Computed values

When the reaction Ru(C5H5)* + H2 → RuH(C5H5)* + H* (with that H on an atom that held the fragment) on amorphous SiO2 with 4.1 OH per nm², carrying the product of O-H* + RuCp2 → O-Ru(C5H5)* + CpH (1.45 nm² cell, gas at 10 Pa) is calculated with transition-state theory on rev-vdW-DF2//r²SCAN+rVV10 (remark: not checked against measurements; one patch of a glass that a learned potential made; the precursor's own reaction is doubtful; the slab has a lower form), the log10(k/s⁻¹) from the adsorbed state at 250 °C is 4.7.